crystal & case & theory & remark & result \\
\hline
P in hcp Ru at the symmetric tilt grain boundary with boundary plane (10$\bar{1}$3) and rotation axis [1$\bar{2}$10] & one solute per 0.67 nm² of boundary area & DFT-PBEsol & only its sign in r2SCAN was checked against measurements & free-surface minus interface segregation energy per solute atom (Rice-Wang, negative = embrittling), with the solute at its as-cleaved surface site -1.58 eV \\
Σ5 (310)[001] symmetric tilt coincidence-site-lattice boundary in CsCl-type NiAl with Ag occupying the Ni site & one solute per 0.78 nm² of boundary area & DFT-PBEsol & not checked against measurements & free-surface minus interface segregation energy per solute atom (Rice-Wang, negative = embrittling), with the solute at its as-cleaved surface site -0.31 eV \\
interstitial H at the coincidence interface of tetragonal MoSi2(110) with Ti-terminated TiN(111) & one solute atom per 0.71 nm², matched at 4:9 surface cells, rotated by 0.1°, TiN strained by 0.9% and 0.6% & RPBE & the same calculation in r2SCAN missed its lab check; an idealized interface, with no sites tried inside the TiN; the conductor would break within itself first & solute-induced change in the work of separation per solute atom in the Rice-Wang model, solute on the MoSi$_2$ side after fracture (negative = embrittling) -0.21 eV \\
Mg at the Ir Σ11 (113) symmetric tilt GB with [1$\bar{1}$0] tilt axis (fcc) & one solute per 0.86 nm² of boundary area & DFT-r2SCAN & only its sign was checked against measurements & Rice-Wang strengthening energy per solute atom (positive = strengthening, negative = embrittling), solute in its most stable site on either fracture surface -1.13 eV; solute-induced change in work of separation, with the solute at its most stable site on either fracture surface -0.21 J/m2 \\
F interstitial in the (011) twin boundary of TiSi$_2$ with the C54 structure & 1.13 nm² of boundary area per solute atom, cell axes in order of increasing length a, b, c & DFT-r2SCAN & not checked against measurements; the fracture surfaces are metastable & Rice-Wang strengthening energy per solute atom (positive = strengthening, negative = embrittling), solute in its most stable site on either fracture surface -3.66 eV; solute-induced change in work of separation, with the solute at its most stable site on either fracture surface -0.52 J/m2; surface binding energy of the solute with respect to an interstitial site in bulk TiSi$_2$, most stable site on either fracture surface, negative for binding -4.77 eV \\
H at the coincidence interface of Mo(001) with TiN(001) & one solute atom per 0.79 nm², matched at 8:9 surface cells, rotated by 45°, TiN strained by -0.7% and -0.7% & DFT-PBEsol & the same calculation in r2SCAN missed its lab check; an idealized interface, with no sites tried inside the TiN & solute-induced change in the work of separation per solute atom in the Rice-Wang model, solute on the TiN side after fracture (negative = embrittling) 0.68 eV \\
As substituting for Si at the Σ11 (113)[1-10] symmetric tilt grain boundary in fluorite NiSi2 & one solute atom per 0.72 nm² & RPBE & not checked against measurements & free-surface minus interface segregation energy per solute atom (Rice-Wang, negative = embrittling), with the solute at its as-cleaved surface site -0.82 eV \\
C at the coincidence interface of Ir(111) with TiN(001) & one solute atom per 1.02 nm², matched at 16:11 surface cells, rotated by 4.3°, TiN strained by 3.6% and 0.3% & DFT-PBEsol & the same calculation in r2SCAN missed its lab check; an idealized interface, with no sites tried inside the TiN & solute-induced change in the work of separation per solute atom in the Rice-Wang model, solute on the TiN side after fracture (negative = embrittling) 2.26 eV \\
Cu at the coincidence interface of Ru(0001) with bcc Ta(110) & one solute atom per 0.76 nm², matched at 6:5 surface cells, rotated by 19.5°, Ta strained by 0.2% and -1.8% & DFT-PBEsol & the same calculation in r2SCAN missed its lab check; an idealized interface, with no sites tried inside the Ta; the conductor would break within itself first & Rice-Wang change in work of separation per solute atom, solute on the Ta fracture surface (negative if embrittling) -0.40 eV \\
Al substituting for Co at the coincidence interface of Si-terminated CoSi2(111) with two sheets of graphene & one solute atom per 1.10 nm², matched at 3:7 surface cells, rotated by 10.9°, graphene strained by 0.1% and 0.1% & rev-vdW-DF2 & the same calculation in r2SCAN missed its lab check; an idealized interface, with no sites tried inside the graphene & solute-induced change in the work of separation per solute atom in the Rice-Wang model, solute on the CoSi$_2$ side after fracture (negative = embrittling) 0.00 eV \\
substitutional C on Si sites at the (103)[010] symmetric tilt grain boundary of C11b-WSi$_2$ & one solute per 1.00 nm² of boundary area & DFT-r2SCAN & not checked against measurements & free-surface minus interface segregation energy per solute atom (Rice-Wang, negative = embrittling), with the solute at its as-cleaved surface site -0.67 eV; Δ(2γ_int), solute left at its as-cleaved site -0.11 J/m2; surface segregation energy from a substitutional site in bulk WSi$_2$, solute left at its as-cleaved site (negative if bound) -2.01 eV \\
H at the Cu(111)/β-Si$_3$N$_4$(0001) coincidence interface & solute coverage 1 atom per 0.50 nm², 9:1 coincidence cell, 0° rotation, Si$_3$N$_4$ strained -0.3% and -0.3% & DFT-PBEsol & the same calculation in r2SCAN missed its lab check; an idealized interface, with no sites tried inside the Si3N4; the fracture surfaces are metastable; the conductor would break within itself first; includes a transfer of charge that parted faces wouldn't have & solute-induced change in the work of separation per solute atom in the Rice-Wang model, solute on the Si$_3$N$_4$ side after fracture (negative = embrittling) -1.01 eV \\